1. amorphous InGaZnO4 (cooled at 3 K/ps), O atom (bonded to 1 In, 2 Ga and 1 Zn; to 2 Ga and 1 Zn without the defect; 3.83 Å from the defect) at an O vacancy holding one H (charge -1; as H on metal; the missing O was bonded to 2 In, 1 Ga and 1 Zn; nearest metals In at 1.3 Å, In at 2.1 Å, Ga at 2.3 Å, Zn at 2.7 Å and Ga at 3.4 Å): r²SCAN (remark: such values missed their lab check; a learned potential made the glass; metals trap two of the electrons, and in HSE06 such forms are almost never as stable as charge +1) C_Q (e²qQ/h) of ¹⁷O -3.97 MHz, quadrupolar asymmetry 0.67
2. reaction Mo(EtCp)* + O* → Mo(cyclo[C(CHCH3)CHCHCHCH])* + OH* on Mo(110): rev-vdW-DF2 (remark: this method missed its lab check; the barrier may be too low, as DFT didn't follow the whole path) activation barrier with respect to the separately adsorbed reactants 1.56 eV
3. ordered Hf0.5Zr0.5O2 (Pc), substitutional Al impurity at the Zr site next to the O vacancy (Al_Zr–V_O), polar orthorhombic phase, alternating Hf/Zr (001) layers, charge state +2, S = 1/2, O site coordinated by 2 Hf and 2 Zr (average distance 2.19 Å), approximately C1 symmetry: PBEsol on HSE06 geometries sum of Al atomic spin populations -0.01 electrons, sum of Hf atomic spin populations -0.01 electrons, sum of O atomic spin populations 1.02 electrons, sum of Zr atomic spin populations 0.00 electrons
4. a-GaZnO (Ga:Zn = 1:1), O atom (bonded to 2 Ga and 1 Zn at 1.81 to 1.91 Å), pristine, quenched model 1: LAK on r²SCAN geometries (remark: such values missed their lab check; a learned potential made the glass) C_Q (e²qQ/h) of ¹⁷O 5.32 MHz
5. substrate-free ZrO2 film 6 cation layers thick, cut parallel to the (110) plane of the tetragonal P42/nmc crystal, planes indexed using lattice constants 3.6, 3.6, 5.2 Å, after adsorption of 1 H2O on each face of the 26 Å² cell: PBEsol on r²SCAN+rVV10 geometries (remark: not checked against measurements) E(parent bulk) − E(monoclinic P21/c bulk) 78.7 meV per cation
6. clean (0001) facet of Ru, tetrakis(tert-butoxo)hafnium adsorbed on a full inhibitor layer of 3-hexyne (bound by hexyne → C6H9* + ½ H2; 3.2 per nm²), surface cell area 1.57 nm²: transition-state theory on rev-vdW-DF2//r²SCAN+rVV10 (remark: not checked against measurements; with estimated vibrations) 150 °C rate constant for desorption as the intact molecule, as log10(k/s⁻¹) 12.0
7. F* on Si-terminated CoSi2(111), weakest-bound F at 10.1 atoms/nm² (5/cell), most stable site, others still adsorbed: rev-vdW-DF2 largest shift in a host atom's position caused by all fluorine atoms in the cell 1.05 Å, E_strain of the host lattice (whole cell, due to all F atoms) 1.53 eV
8. amorphous In-Zn oxide (In:Zn = 5:1), O atom (bonded to 3 In; 3.15 Å from the defect) at an O vacancy (charge 0; the missing O was bonded to 4 In; nearest metals In at 2.1 Å, In at 2.2 Å, In at 2.6 Å, In at 2.7 Å and Zn at 3.3 Å): LAK on r²SCAN geometries (remark: such values missed their lab check; a learned potential made the glass; the structure isn't a minimum in HSE06) C_Q (e²qQ/h) of ¹⁷O 5.81 MHz
9. gaseous HfCl4(NHMe2), name: tetrachloro(dimethylamine)hafnium: ωB97X-D3(BJ) minimum Hf–Cl distance between central atom and ligand 2.346 Å, largest Hf–Cl separation between centre and ligand 2.360 Å, interatomic distance d(Hf-N) 2.410 Å, smallest angle subtended at hafnium by two bonded chlorine atoms 97 degrees, largest ∠Cl–Hf–Cl 121 degrees, minimum Cl-Hf-N angle 82 degrees
10. single rhodium adatom on rhodium (111) with bismuth on a quarter of the top-layer lattice sites: transition-state theory on PBEsol (remark: not checked against measurements; the added element's arrangement is assumed) adatom hop rate per path along the easy diffusion direction at 25 °C 74 s⁻¹, adatom hop rate per path along the easy diffusion direction at 100 °C 7900 s⁻¹, adatom hop rate per path along the easy diffusion direction at 250 °C 1.6e+06 s⁻¹, adatom hop rate per path along the easy diffusion direction at 400 °C 3.1e+07 s⁻¹
11. C (Fd-3m), Mg on C's site, charge -1, spin 1/2, about C3v symmetry, nucleus: C with 3 C at 1.48 to 1.49 Å and 1 Mg at 1.88 Å, with the most spin: HSE06 A_iso(¹³C) 79.6 MHz, ¹³C anisotropic hyperfine parameter b (A∥ = a + 2b) 64.4 MHz, atomic spin population (Voronoi partitioning) 0.520 electrons, s contribution to the site's PAW-sphere spin magnetisation 0.023 electrons, p-orbital spin population in the atom's PAW sphere 0.348 electrons
12. OH-terminated amorphous HfO2 (6.7 OH nm⁻²), bis(ethylcyclopentadienyl)ruthenium adsorbed on a full inhibitor layer of butanethiol (bound by BuSH + OH* → C4H9S* + H2O; 3.3 per nm²), surface cell area 1.19 nm²: r²SCAN+rVV10 (remark: not checked against measurements; one patch of a glass that a learned potential made) molecular ΔE_ads (negative for binding) -0.81 eV
13. hydroxylated (0001) surface of α-Al2O3 with a bridging OH density of 15.3 nm⁻², surface O atom (bonded to H and 2 Al, and to C of the adsorbate; donating 2 H bonds to O; 0.1 Å above the adsorbate-free surface's top heavy atom) beside intact adsorbed CF2, adsorbate coverage of 0.73 per nm²: r²SCAN on r²SCAN+rVV10 geometries Bader atomic charge q(O) in the electronic ground state -1.32 e, Bader charge on core-ionised O, counting the hole's positive charge -0.85 e
14. bare Cu(111), Sb atom (bonded to 3 C, and to 3 Cu of the surface) of intact adsorbed SbMe3, coverage 1.14 per nm²: r²SCAN on r²SCAN+rVV10 geometries Bader atomic charge q(Sb) in the electronic ground state 1.17 e, Bader charge on core-ionised Sb, counting the hole's positive charge 1.12 e, Bader electron gain ΔN of the adsorbate in response to core ionization (overestimates the transferred charge) 0.74
15. Al3Y (P63/mmc), 0.2 at.% excess Y: RPBE + dilute-defect thermodynamics (remark: the same calculation in r2SCAN missed its lab check on diffusion in compounds; a lower path may exist) effective activation energy of Y vacancy diffusion along the c axis at 300 °C (formation + migration) 6.73 eV, total effective activation energy along c for diffusion by vacancy pairs (divacancies) at 300 °C, formation plus migration 5.76 eV, c-axis effective activation energy for diffusion mediated by Y interstitials at 300 °C, E_f + E_m 4.24 eV
16. Ir(111) slab with a p(2×2) array of O adatoms in threefold fcc positions (¼ monolayer), surface O atom (bonded to Ir, and to C of the adsorbate; 0.8 Å above the adsorbate-free surface's top heavy atom) beside intact adsorbed pyrrole, adsorbate coverage of 0.98 per nm²: r²SCAN+rVV10 (remark: a bond of the surface opens) bond distance R(O–Ir) 2.05 Å, surface–adsorbate O–C bond length 1.34 Å
17. electron-impact cracking of V(SH)2 gas to V(SH)⁺ + SH + 2e⁻: r²SCAN-D4//ωB97X-D3(BJ) (remark: not checked against measurements) E_th (thermochemical, 0 K) 10.45 eV
18. SF4 adsorbed on bare Co(0001), coverage 1.19 per nm², reacted: split into SF2 (on Co) and 2 × F (on Co), 2 S-F bonds opened: r²SCAN+rVV10 (remark: this method missed its lab check; other products may be lower) energy of reactive adsorption from the gas phase, negative for exothermic adsorption -4.22 eV
19. polar orthorhombic (Pca21) ZrO2 with Si on 6.25% of the cation sites, with the dopants filling adjacent cation planes in turn, normal to the polar phase's c axis, stress-free, Zr30Si2O64 cell, single domain, axis 1 the long one and 3 along the polarization as counted from fluorite: PBEsol (remark: not checked against measurements) elastic stiffness C44 69 GPa, elastic stiffness C55 49 GPa, elastic stiffness C66 94 GPa
20. hexagonal GaN, substitutional Pb impurity at the Ga site (Pb_Ga), total spin moment of 0 μB in the +1 charge state and 1 μB in the 0 charge state: HSE06 (remark: from an extrapolated curve; such barriers missed their lab check, and real ones can be far lower) classical thermal barrier for electron capture from the 1D configuration-coordinate model, starting charge state +1 0.01 eV, E_b (Marcus), electron capture, q = +1 0.01 eV, Marcus barrier for hole capture in charge state 0 1.59 eV
21. one Br-for-Si substitution 4.1 Å deep in NbSi2(10-12) with Si termination: rev-vdW-DF2 perpendicular height of bromine measured from the outermost atoms of the clean surface -4.13 Å, off-site displacement of Br 0.03 Å, distance between Br and the closest Nb atom 2.58 Å, distance between Br and the closest Si atom 2.79 Å, Bader charge on Br -0.65 e, largest atomic displacement in the host lattice 0.27 Å
22. H atom transfer from adsorbed CH3OH to the Si-terminated (112) surface of tetragonal WSi2, leaving CH2OH*: harmonic transition-state theory on rev-vdW-DF2 (remark: this method missed its lab check on barriers) log₁₀ of the forward rate constant k_f (s⁻¹) at 200 °C -2.2, log₁₀ of the forward rate constant k_f (s⁻¹) at 300 °C 0.5, log₁₀ of the forward rate constant k_f (s⁻¹) at 400 °C 2.3, log10 of the site-normalized backward rate constant in s⁻¹ at unit coverages, 300 °C -4.0, log10 of the reactive sticking coefficient at 300 °C -9.9
23. clean (100) surface of TiN, reaction Ru(EtCp)(dmpd) → C14H19Ru* + H* (by C-H scission, on the surface's metal atoms; Ru(EtCp)(dmpd) = (2,4-dimethylpentadienyl)(ethylcyclopentadienyl)ruthenium), surface cell area 1.16 nm²: optB88-vdW//r²SCAN+rVV10 (remark: r2SCAN+rVV10 missed its lab check on barriers; its electronic state is in doubt) activation barrier from the adsorbed state 1.71 eV, ΔE_TS (vs. separated reactants) 0.51 eV
24. intermetallic Li2AgSn (F-43m), r2SCAN-relaxed structure: LAK + Boltzmann transport with a constant mean free path (remark: the same calculation in r2SCAN missed its lab check) 1/(e·abs(mean R_H)) at 295 K 2.55 ×10²² cm⁻³, Hall-effect mobility at 295 K per nm of carrier mean free path 2.01 cm²/(V s)
25. Sb_2 on single-layer WSe2, without surface reaction: r²SCAN+rVV10 (remark: this method missed its lab check) energy of the heaped or upright form less the flat-lying form 0.06 eV
26. Si0.5Ge0.5(100) with all dimers as OH–Si–Ge–H, alternating in orientation along the row, O atom (in C2H4O2; bonded to H and C; accepting an H bond from O) of reacted acetic acid (inserted into a surface Ge-Si bond), adsorbate coverage of 0.82 per nm²: PBEsol ΔSCF on r²SCAN+rVV10 geometries (remark: not checked against measurements; one random arrangement of the alloy; other products may be lower) ΔBE(O 1s) vs. O bonded to H and C in AcOH(g) -2.56 eV
27. gaseous BaI2, name: barium diiodide: ωB97M-V without VV10//ωB97X-D3(BJ) (remark: not checked against measurements) mean static electronic polarisability 17.3 Å³
28. a-In–Ga–Zn–O with cation ratio In:Ga:Zn = 1:3:6, In atom (bonded to 5 O; 2.46 Å from the defect) at an O vacancy (charge +2; the missing O was bonded to 1 In, 1 Ga and 1 Zn; nearest metals Ga at 2.3 Å, Zn at 2.4 Å, In at 2.5 Å, Ga at 2.7 Å and Zn at 3.2 Å): r²SCAN (remark: such values missed their lab check, which had only other elements; a learned potential made the glass) ¹¹⁵In NQCC (C_Q) -209 MHz, quadrupolar asymmetry 0.55
29. aqueous species Ru(OH)4(H2O)2⁻, spin-1/2 octahedral complex: B3LYP-D4/C-PCM with 12 explicit outer waters mean Ru–OH bond distance 2.037 Å, mean bond length ⟨Ru–O_w⟩ 2.151 Å, mean count of donated hydrogen bonds to outer-sphere water 6, average hydrogen-bond number ⟨N_HB⟩ (donor: outer waters, acceptor: solute) 8
30. isolated neutral Sr–Hf atom pair, lowest electronic state found, head-on collision, vs. center-of-mass energy: scalar-relativistic LDA (remark: not checked against measurements) turning-point distance for a collision energy of 300 eV 0.931 Å, turning-point distance for a collision energy of 1000 eV 0.688 Å, turning-point distance for a collision energy of 3000 eV 0.509 Å
31. Co(CO)* on Co/Si-terminated CoSi(100): optB88-vdW//rev-vdW-DF2 (remark: the same calculation in rev-vdW-DF2 missed its lab check) formation energy ΔE_f with respect to solid cobalt and gaseous CH4, H2O and H2 1.61 eV
32. V_O at the 180° domain wall parallel to (100) in the polar orthorhombic Pca2₁ phase of Hf0.5Zr0.5O2, with the tetragonal pattern reversed and the polar layers in register, cations ordered in planes that alternate along c, charge +2, defect at (0.25, 0.25, 0.25) of the non-polar parent's cell, 4-fold O site, one defect per 51 Å² of wall: r²SCAN on r²SCAN+rVV10 geometries (remark: not checked against measurements; the wall slides freely from some places; uncorrected for its images' field, which can attract the wall) defect binding energy at the domain wall, where positive values favor binding 0.363 eV